{"formula": "low-cristobalite SiO2(101) (single-silanol coverage: 4.9 nm⁻²)", "case": "band of the Si-O stretch of OH bonded to Si (mixed with the motion of the slab's own bonds; bend of OH bonded to Si; 2 modes per cell) at the reacting site before the step O-SiMe3* + InMe3 → O-InMe2* + SiMe4 (earlier: SiMe3(NMe2) binds at O-H and loses NMe2 as HNMe2), 1.6 nm² per periodic cell", "xc": "DFT (PBEsol)", "remark": "not checked against measurements; rough, from few k-points", "IR intensity per cell summed over both in-plane directions [km/mol]": 170}